Calculated properties

HSE06 run on NbAlO4 (Pnc2) finished: calculated least direct gap = 4.88 eV, calculated band gap with spin-orbit coupling = 4.63 eV
HSE06 run on InRbP2S7 (C2) finished: calculated least direct gap = 3.20 eV, calculated band gap with spin-orbit coupling = 3.18 eV